Calculated properties

ordered RbTe<sub>0.75</sub>Se<sub>0.25</sub> (Pm) (+3% biaxial strain in the (001) plane) was studied in DFT-PBEsol, where its conduction-band effective mass equals 0.55 mₑ.

Within DFT-PBEsol, FeN (I4/mmm) is found to have a unit-cell parameter a of 2.841 angstrom, a cell parameter along the c axis of 4.003 angstrom, a mass per unit volume of 7.181 g/cc and a mean nearest-neighbour distance of 2.001 angstrom.

Ag<sub>9</sub>InSn<sub>2</sub> (P-6m2) was studied in PET-OMat-S (machine-learned potential), where its bulk modulus B equals 71 GPa.

TiCoNiZn (F-43m) was studied in MS2, where its DOS within ~0.2 eV of E<sub>F</sub> equals 0.869 states/eV per atom and its avg. Fermi velocity v<sub>F</sub> equals 2.643 10⁵ m/s.

Co<sub>2</sub>Si (Fm-3m) was studied in LDA (VWN), where its DOS within ~0.2 eV of E<sub>F</sub> equals 1.535 states/eV per atom, its avg. Fermi velocity v<sub>F</sub> equals 2.897 10⁵ m/s, its spin polarization near the Fermi level equals -21.85 % and its maximum local spin moment equals 0.166 Bohr magnetons.

Within r²SCAN+SOC, MAX-phase Zr<sub>2</sub>InN is found to have a DOS within ~0.2 eV of E<sub>F</sub> of 0.405 states/eV per atom.

ZrS<sub>2</sub> (R-3m) was studied in r²SCAN+rVV10, where its average volume per atom equals 23.4 Å^3/atom.

LiLa<sub>2</sub>FeO<sub>6</sub> (R-3) (-2% biaxial strain in the (11-20) plane) was studied in DFT-HSE06 (remark: not the ground state), where its cell parameter along the c axis equals 12.79 angstrom, its mass per unit volume equals 6.651 g/cc, its mean nearest-neighbour distance equals 1.962 angstrom, its minimum distance from Li to its nearest neighbors equals 1.983 angstrom, its maximum first-shell bond length around lithium equals 2.027 angstrom and its lattice strain Δd/d<sub>0</sub> of the (11-20) planes equals 1.493 %.

LaPb (Pm-3m) (on the lattice of LaIn) was studied in HSEsol+SOC, where its theoretical E<sub>g</sub> equals 0.00 eV.

Within DFT-PBEsol, MgPbSnTe<sub>3</sub> (P3m1) (+3% uniaxial strain along [0001]) is found to have an E<sub>strained</sub> − E<sub>unstrained</sub> of 3.482 meV per atom and a uniaxial tensile stress (negative in compression) of 1.356 GPa.

MgAu<sub>2</sub>CoC (P4/mmm) was studied in rev-vdW-DF2, where its DOS within ~0.2 eV of E<sub>F</sub> equals 0.637 states/eV per atom, its spin polarization near the Fermi level equals -35.82 % and its maximum local spin moment equals 0.816 Bohr magnetons.

Within DFT-HSE06, Sc2FeZn4Ge2 (I4/mmm) (spins alternating (001) planes) is found to have a DOS within ~0.4 eV of E<sub>F</sub> of 0.289 states/eV per atom and a maximum local spin moment of 2.794 Bohr magnetons.

Within DFT-r2SCAN, LaCo<sub>2</sub>GeSb (P4/nmm) is found to have an average volume per atom of 18.5 Å^3/atom.

Ti<sub>4</sub>Ag<sub>3</sub> (I4/mmm) was studied in EAM (force field), where its wavenumber of the lowest-lying optical phonon at the Brillouin zone centre (negative if imaginary) equals 54.09 cm⁻¹.

H2TeAsF5 (P21) was studied in HSE06+D3(BJ) (remark: doubtful: the cells may differ in a second way, such as a distortion that only some of them made, so their differences needn't come from the stated change), where its theoretical E<sub>g</sub> equals 4.19 eV.

UCdO<sub>4</sub> (R-3m) (+1.5% biaxial strain in the (0001) plane) was studied in DFT-r2SCAN (remark: without LO-TO splitting), where its highest Γ-point phonon frequency equals 666 cm⁻¹.

HgMg<sub>3</sub>S<sub>3</sub>Te (P3m1) was studied in DFT-r2SCAN, where its average volume per atom equals 26.0 Å^3/atom.

Within DFT-PBEsol, CaTl2As2 (P63/mmc) is found to have a DOS within ~0.2 eV of E<sub>F</sub> of 0.086 states/eV per atom, a shear modulus (VRH average) of 22.93 GPa, a Hill Young's modulus E<sub>H</sub> of 58.46 GPa, a stiffness matrix element C11 of 78.28 GPa, a stiffness matrix element C12 of 24.35 GPa and a stiffness matrix element C13 of 27.03 GPa.

SnB2ZrO6 (R-3) (on the lattice of SnB2TiO6) was studied in DFT-HSE06, where its theoretical E<sub>g</sub> equals 3.97 eV.

AgCd2AlSe4 (P1) (P1 order with 58% unlike pairs) was studied in HSEsol (remark: doubtful: it includes the strain energy of another functional's geometry), where its relative energy E<sub>rel</sub> (reference: Cm ordering) equals -10.50 meV per atom.

Zr2Si (I4/mcm) (+2.4% uniaxial strain along [110]) was studied in DFT-r2SCAN, where its ⟨ε<sub>⊥</sub>⟩ equals -0.527 %.

Zn<sub>2</sub>Al<sub>2</sub>S<sub>2</sub>Se<sub>3</sub> (P-3m1) was studied in DD-RSH-CAM, where its theoretical E<sub>g</sub> equals 1.63 eV.

Within optPBE-vdW, Ti3Ru2Mg3 (P-62m) is found to have an average volume per atom of 17.5 Å^3/atom.

Within rVV10, C<sub>2</sub>F<sub>6</sub>Br<sub>5</sub>SeTa (Cmc2<sub>1</sub>) (remark: doubtful) is found to have a m<sub>h</sub>* (harmonic average over directions) of 2.392 mₑ.